Calculated properties

With GGA-PBE, we obtain for ZrNbVB6 (space group P6mm) an atomic volume of 9.1 Å^3/atom.